Formula, Case, Functional, Remark, Result
amorphous HfO2 with 6.7 OH per nm², "reaction [C4H12NSi]* + Ru(tmm)(CO)3 → [C4H12NSi]Ru(tmm)(CO)2* + CO (Ru(tmm)(CO)3 = tricarbonyl(trimethylenemethane)ruthenium) at a full inhibitor layer of bis(dimethylamino)dimethylsilane (bound by SiMe2(NMe2)2 + H* → SiC4H12N* + C2H7N; 1.7 per nm²), less one molecule per cell,, 1.19 nm² cell, gas at 10 Pa", transition-state theory on ωB97M-V//r2SCAN+rVV10, not checked against measurements; an unconfirmed saddle; one patch of a glass that a learned potential made; with estimated vibrations, "log10 of the net rate per site in s⁻¹ at 150 °C, ignoring competing reactions -18.1; log10 of the net rate per site in s⁻¹ at 250 °C, ignoring competing reactions -14.6; log10 of the net rate per site in s⁻¹ at 350 °C, ignoring competing reactions -12.3"
oxygen vacancy in amorphous InGaZnO4 (cooling rate 270 K/ps), mean of O bonded to 1 Ga and 3 Zn, r2SCAN meta-GGA, a learned potential made the glass; not checked against measurements, "relative energy with respect to the average oxygen site, charge +2 -0.15 eV"
Rh(CH2CHCH2)3* dissociation into Rh(CH2CHCH2)2* and CH2CHCH2* on Rh(111) with 3.8 preadsorbed NH per nm², 1.57 nm² of surface per periodic cell, rev-vdW-DF2, "this method missed its lab check on clean surfaces' barriers; the clean surface was searched harder than the layer; only an estimate, as no saddle converged; it binds differently on the clean surface; the clean surface's value is doubtful", "change in transition-state energy from the clean surface, with both energies relative to the gas 0.30 eV"
amorphous In2O3, "O atom (neighbours In at 2.08 Å (which has 6 O), In at 2.13 Å (6 O), In at 2.27 Å (5 O), In at 2.29 Å (6 O)), defect-free, melt-quenched sample 4, broadened by 1 eV, energy scale aligned to the experimental peak of ZnO", r2SCAN with a full core hole, not checked against measurements; a learned potential made the glass, "O K-edge σ_abs at peak 1 of 2 1.27 Mb; O K-edge XANES peak height (absolute cross section, 2nd of 2 peaks) 0.92 Mb"
surface step CCHCHC(O)CHC* + O* → CCHC(O)CHCC* + OH* on the (110) face of molybdenum, -, RPBE//rev-vdW-DF2, -, ΔE‡ from the separately adsorbed reactants 2.08 eV
gaseous C2F3⁺, "triplet, cation of: trifluorovinyl radical", ωB97X-D3(BJ), a ground state's spin is unsure, shortest bond distance r(C–F) 1.245 Å; maximum bond length d_max(C–F) 1.257 Å; d(C–C) 1.415 Å
O interstitial near the interfaces of a HfO2/SiO2/Si(001) gate stack, "3.5 Å into the Si from interface 1, the upper (001) face of Si against SiO2, bonded to 2 Si at charge 0", r2SCAN meta-GGA, one site in one model; shallow levels aren't counted, stable charge state throughout the Si band gap 0.00 e
gaseous AsEt, name: ethylarsenic, ωB97M-V without VV10//ωB97X-D3(BJ), -, net dipole moment 1.15 D
Ruddlesden-Popper Sr3Ti2O7 with Sr-site Ba substitution (x = 2/2 per formula unit), "stress-free I4/mmm cell, most stable atomic arrangement found", r2SCAN+rVV10, not checked against measurements, ECoN(Ba) 12.0; greatest distance of any Ba atom from its ideal site 0.00 Å; average length of the bonds to titanium 1.970 Å; minimum Ti bond distance d_min 1.930 Å; ECoN(Ti) 5.9; greatest distance of any Ti atom from its ideal site 0.09 Å
tungsten replacing one silicon atom in the topmost atomic plane of the cobalt/silicon-terminated (100) surface of CoSi, -, BEEF-vdW on rescaled rev-vdW-DF2 geometries, the same calculation in rev-vdW-DF2 missed its lab check on pure metals; the clean slab may be magnetic, substitution energy of W for Si relative to bulk W and bulk Si 2.32 eV
4H-CSi, "Cd substituting for Si, Si(h) site, total magnetization 1 μ_B (q = -1) and 0 μ_B (q = -2)", HSE06 hybrid DFT, such values missed their lab check, "reorganisation energy λ for q = -1, starting at the q = -2 equilibrium geometry 0.30 eV; Huang–Rhys S of the final charge state -1 after a vertical transition at the geometry of charge state -2 4.5; ħΩ (charge -1, -1/-2 configuration coordinate) 55 meV; reorganisation energy λ for q = -2, starting at the q = -1 equilibrium geometry 0.33 eV; Huang–Rhys S of the final charge state -2 after a vertical transition at the geometry of charge state -1 4.8; ħΩ (charge -2, -1/-2 configuration coordinate) 60 meV"
asymmetric 78° (-7 -4 5)/(-8 -1 -5) GB in θ-phase CuAl2, -, r2SCAN meta-GGA, not checked against measurements; sensitive to the k-points, grain boundary energy 0.5 J m⁻²
aqueous-phase hydrolysis of the In-N linkage by H3O⁺ in the In(OH)F(H2O)-NHIn(OH)2(H2O) cluster representing InN, "1 M etchant, +3 explicit H2O, hydrolytic cleavage", ωB97M-V/SMD//B3LYP-D4, "this method missed its lab check; includes the metal's uptake of water; the metal may hold too few waters; forms with a further bridge, which can be much lower, were left out", electronic energy of the pre-reaction complex with respect to the separated reactants -160.0 kJ/mol; electronic energy of the transition state relative to the separated reactants (In-N breaks and 2 H transfers) -80.5 kJ/mol; ΔE_elec of the product complex vs. separated reactants -146.5 kJ/mol
"first transition state in the aqueous cleavage of the Si-O bond of Si(OH)-O at a corner of the cube Si8O12, whose other corners bear H (a cluster model of SiO2) by F⁻", "3 further explicit waters, etchant at 1 mol/L, associative path; at this point: Si-F forms", B3LYP-D4/C-PCM, -, length of the Si–O bond to the leaving group 1.676 Å; unsigned wavenumber of the imaginary mode 82 1/cm; forming Si–F bond distance 2.748 Å; ∠(incoming group···central atom–leaving group) 177 degrees
amorphous SiO2 surface with an OH density of 4.1 nm⁻², "reaction O-H* + Ru(PhEt)(Et-chd) → O-Ru(PhEt)(Et-chd·H)* (Ru(PhEt)(Et-chd) = (1-ethyl-1,4-cyclohexadiene)(ethylbenzene)ruthenium) at a full inhibitor layer of trimethoxy(propyl)silane (bound by Si(nPr)(OMe)3 + H* → SiC5H13O2* + CH4O; 2.8 per nm²), less one molecule per cell,, cell footprint 1.45 nm²", r2SCAN+rVV10, not checked against measurements; one patch of a glass that a learned potential made; the slab has a lower form, E(adsorbed products) − E(separated reactants) -0.01 eV
gas-phase unimolecular decomposition of the TiOBr2 cation to TiOBr + Br⁺, -, ωB97M-V//ωB97X-D3(BJ), "not checked against measurements; unsure, as CCSD(T) disagrees", energy change on dissociation at 0 K 5.01 eV